{"formula": "monoclinic FeNiP4", "sg": "P2/m, monoclinic", "xc": "r2SCAN meta-GGA", "K0 [GPa]": 161}
{"formula": "Ca3Al2", "sg": "C2/c", "xc": "r2SCAN meta-GGA", "remark": "metallic, and in good metals electrons carry most of the heat", "B/G ratio": 1.80, "P-wave velocity VP [km s⁻¹]": 5.46, "vt [km s⁻¹]": 3.08, "Debye velocity [km s⁻¹]": 3.43, "Debye temperature (ΘD) [K]": 332, "glass limit of κ_lat [W/m-K]": 0.68}